Simulation summary

formula & symmetry & method & result \\
\hline
Ca2Rh2In3 & C2/m & r²SCAN & wavelength (dip in reflectance) 480 nm; reflectance (dip in reflectance) 46 % \\
Pt2Ag4Au5 & C2/m & r²SCAN & plasma frequency 6.19 eV; rms Fermi velocity 8.76 ×10⁵ m/s; resistivity times mean free path 11.6 ×10⁻¹⁶ Ω m²; lowest plasma frequency 5.53 eV; highest plasma frequency 6.96 eV; resistivity times mean free path along best axis 8.84 ×10⁻¹⁶ Ω m² \\
orthorhombic Er$_3$Cu$_4$Sn$_4$ & Immm & r²SCAN & permittivity at 633 nm (ε1) 5.1; permittivity at 633 nm (ε2) 18 \\
Mo6O11 & P-1 & r2SCAN+U & states at the Fermi level 0.069 per eV per atom \\
cubic MgFeRh$_2$ & Fm$\bar{3}$m & r²SCAN & mean Bader basin volume (Mg) 4.8 Å³; mean Bader basin volume (Fe) 11.2 Å³; mean Bader basin volume (Rh) 19.7 Å³ \\
orthorhombic RhIrZn$_6$ & Pmm2 & r²SCAN & permittivity at 633 nm (ε1) -3.0; permittivity at 633 nm (ε2) 20 \\
Sc3ZnAl3Ge2 & P-62m & r²SCAN & quadrupole coupling size (Zn) 5.83 MHz; highest NQR line (Zn) 1.75 MHz; field gradient Vzz (Al) 0.46 ×10²¹ V/m²; field gradient's asymmetry (Al) 0.44; quadrupole coupling size (Al) 1.64 MHz; highest NQR line (Al) 0.474 MHz \\
monoclinic Mg$_2$Pd$_5$Zn$_5$ & C2/m & r²SCAN & volume 14.8 Å³/atom \\
V4AuAl3 & Immm & r²SCAN & electrons per atom (filled shells, V 3d) 4.0; band centre from the Fermi level (filled shells, V 3d) -1.41 eV; electrons per atom (filled shells, Au 5d) 9.5; band centre from the Fermi level (filled shells, Au 5d) -5.83 eV; electrons per atom (filled shells, Al 3p) 2.4; band centre from the Fermi level (filled shells, Al 3p) -3.62 eV \\
cubic Na$_6$ZnF$_8$ & Fm$\bar{3}$m & r²SCAN & shear modulus 30.0 GPa; Young's modulus 74.6 GPa; Poisson ratio 0.24; density 3.07 g/cm³; hydrostatic bulk modulus 48.3 GPa; universal anisotropy index 0.14 \\
Rb3Na3CaBr8 & R-3m & HSE & calculated band gap 5.50 eV \\
Ba2Au5Sb3 & Ibam & r2SCAN+rVV10 & states at the Fermi level 0.34 per eV per atom \\